r2SCAN+rVV10 gives La-Zr-O-N glass (cation ratio La:Zr = 50:50, N/(N+O) = 0.3) (remark: a learned potential made the glass) a mass per unit volume of 5.84 g/cm3. r2SCAN+rVV10 gives amorphous Zr51Ta34Al15 oxide (remark: a learned potential made the glass) a density (d) of 6.094 g/cm3, a modulus of elasticity in tension of 115.316 GPa, a mean cationic coordination number ⟨CN⟩ of 5.964, an average distance between bonded atoms of 2.041 Å and an energy of formation from the elements of -3.357 eV atom⁻¹. r2SCAN+rVV10 predicts that germanium-arsenic-selenium glass (20 at.% Ge, 50 at.% As and 30 at.% Se) (remark: a learned potential made the glass) has a mass per unit volume of 4.68 g/cm3. r2SCAN+rVV10 predicts that Si0.46Al0.33Ge0.21Ox glass (remark: a learned potential made the glass) has a density (d) of 2.781 g/cm3, a modulus of elasticity in tension of 65.932 GPa, a mean cationic coordination number ⟨CN⟩ of 4.089, an average distance between bonded atoms of 1.697 Å and an energy of formation from the elements of -2.720 eV atom⁻¹. r2SCAN+rVV10 predicts that zirconium hafnium silicon oxide glass (Hf/(Zr+Hf+Si) = 0.33, Si/(Zr+Hf+Si) = 0.31) (remark: a learned potential made the glass) has a density (d) of 5.670 g/cm3, a modulus of elasticity in tension of 102.639 GPa, a mean cationic coordination number ⟨CN⟩ of 5.485, an average distance between bonded atoms of 1.996 Å and an energy of formation from the elements of -3.431 eV atom⁻¹. r2SCAN+rVV10 predicts that amorphous Ge25In13Se62 (remark: a learned potential made the glass) has a mass per unit volume of 4.77 g/cm3. r2SCAN+rVV10 gives amorphous Si79Mg21 oxynitride with 58% N (remark: a learned potential made the glass) a density (d) of 2.876 g/cm3, a modulus of elasticity in tension of 176.774 GPa, a mean cationic coordination number ⟨CN⟩ of 4.155, an average distance between bonded atoms of 1.802 Å and an energy of formation from the elements of -1.827 eV atom⁻¹. r2SCAN+rVV10 predicts that Ge–Se–S glass (20 at.% Ge, 48 at.% Se and 32 at.% S) (remark: a learned potential made the glass) has a density (d) of 3.554 g/cm3, a modulus of elasticity in tension of 12.023 GPa, a mean coordination of 2.404, an average distance between bonded atoms of 2.298 Å and an energy of formation from the elements of -0.109 eV atom⁻¹. r2SCAN+rVV10 gives Zr0.48Si0.26Hf0.17La0.09Ox glass (remark: a learned potential made the glass) a density (d) of 5.499 g/cm3, a modulus of elasticity in tension of 116.980 GPa, a mean cationic coordination number ⟨CN⟩ of 5.868, an average distance between bonded atoms of 2.080 Å and an energy of formation from the elements of -3.491 eV atom⁻¹. r2SCAN+rVV10 gives germanium zirconium hafnium oxide glass (Zr/(Ge+Zr+Hf) = 0.4, Hf/(Ge+Zr+Hf) = 0.2) (remark: a learned potential made the glass) a mass per unit volume of 5.74 g/cm3. r2SCAN+rVV10 gives SiCaOx glass (Si:Ca = 80:20) (remark: a learned potential made the glass) a mass per unit volume of 2.43 g/cm3. r2SCAN+rVV10 gives silicon germanium oxide glass (Ge/(Si+Ge) = 0.16) (remark: a learned potential made the glass) a density (d) of 2.549 g/cm3, a modulus of elasticity in tension of 63.563 GPa, a mean cationic coordination number ⟨CN⟩ of 4.020, an average distance between bonded atoms of 1.643 Å and an energy of formation from the elements of -2.757 eV atom⁻¹. r2SCAN+rVV10 predicts that TaHfScOx glass (Ta:Hf:Sc = 80:13:7) (remark: a learned potential made the glass) has a mass per unit volume of 7.53 g/cm3. r2SCAN+rVV10 gives amorphous Ge35Sb14Se51 (remark: a learned potential made the glass) a density (d) of 4.874 g/cm3, a modulus of elasticity in tension of 25.406 GPa, a mean coordination of 2.897, an average distance between bonded atoms of 2.524 Å and an energy of formation from the elements of -0.124 eV atom⁻¹. r2SCAN+rVV10 gives amorphous Al76Si19Zr5 oxide (remark: a learned potential made the glass) a density (d) of 3.227 g/cm3, a modulus of elasticity in tension of 145.491 GPa, a mean cationic coordination number ⟨CN⟩ of 4.646, an average distance between bonded atoms of 1.812 Å and an energy of formation from the elements of -3.177 eV atom⁻¹. r2SCAN+rVV10 predicts that amorphous Al54La31Si15 oxide (remark: a learned potential made the glass) has a density (d) of 4.191 g/cm3, a modulus of elasticity in tension of 96.753 GPa, a mean cationic coordination number ⟨CN⟩ of 5.148, an average distance between bonded atoms of 2.095 Å and an energy of formation from the elements of -3.379 eV atom⁻¹. r2SCAN+rVV10 gives Hf0.6Y0.16Zr0.16Mg0.08Ox glass (remark: a learned potential made the glass) a mass per unit volume of 7.88 g/cm3. r2SCAN+rVV10 predicts that In–Ge–Te glass (10 at.% In, 34 at.% Ge and 56 at.% Te) (remark: a learned potential made the glass) has a density (d) of 5.569 g/cm3, a modulus of elasticity in tension of 28.489 GPa, a mean coordination of 3.020, an average distance between bonded atoms of 2.752 Å and an energy of formation from the elements of -0.038 eV atom⁻¹. a learned potential gives Ge–As–Te glass (28 at.% Ge, 24 at.% As and 48 at.% Te) a mass per unit volume of 5.166 g/cm3, a total atom concentration of 31.243 atoms/nm³ and a mean coordination number ⟨r⟩ of 2.886. r2SCAN+rVV10 gives NbTiOx glass (Nb:Ti = 76:24) (remark: a learned potential made the glass) a density (d) of 4.246 g/cm3, a modulus of elasticity in tension of 79.645 GPa, a mean cationic coordination number ⟨CN⟩ of 5.626, an average distance between bonded atoms of 1.955 Å and an energy of formation from the elements of -2.933 eV atom⁻¹. r2SCAN+rVV10 predicts that amorphous Ta45Te55 oxide (remark: a learned potential made the glass) has a mass per unit volume of 6.25 g/cm3. r2SCAN+rVV10 predicts that amorphous Zn40Ta31Ti29 oxide (remark: a learned potential made the glass) has a density (d) of 6.097 g/cm3, a modulus of elasticity in tension of 92.704 GPa, a mean cationic coordination number ⟨CN⟩ of 5.138, an average distance between bonded atoms of 1.964 Å and an energy of formation from the elements of -2.689 eV atom⁻¹. r2SCAN+rVV10 gives In–Ge–Te glass (12 at.% In, 37 at.% Ge and 51 at.% Te) (remark: a learned potential made the glass) a density (d) of 5.610 g/cm3, a modulus of elasticity in tension of 26.226 GPa, a mean coordination of 3.110, an average distance between bonded atoms of 2.768 Å and an energy of formation from the elements of -0.027 eV atom⁻¹. r2SCAN+rVV10 gives AlTaOx glass (Al:Ta = 83:17) (remark: a learned potential made the glass) a density (d) of 4.466 g/cm3, a modulus of elasticity in tension of 160.073 GPa, a mean cationic coordination number ⟨CN⟩ of 4.893, an average distance between bonded atoms of 1.849 Å and an energy of formation from the elements of -3.180 eV atom⁻¹.